DFT results

formula & space group & system & theory & remark & energy relative to the unstrained cell [meV/atom] \\
\hline
KC$_{2}$N$_{2}$I & #12 & uniaxial strain ∥ [010]: +1% & mBEEF & doubtful: differences from other cells or methods may come from unequal k-meshes, smearings or other settings & -0.122 \\